Simulation summary

Al3BN2P2 (P-4m2, #115) was studied in TASK, where its calculated band gap equals 1.05 eV.

Within r²SCAN+SOC, ordered Sr0.5Ca0.5Se3 (P-4, #81) (remark: doubtful) is found to have a hole mass (harmonic mean over directions) of 1.150 m_e.